First-principles data

formula  system  functional  remark  energy relative to 0.5 anatase TiO2 + 0.5 rutile SnO2 [meV per formula unit]
periodic anatase TiO2/SnO2 (100) heterostructure  period of 1 + 1 cation planes, relaxed to zero stress  r2SCAN+rVV10  not checked against measurements  235.3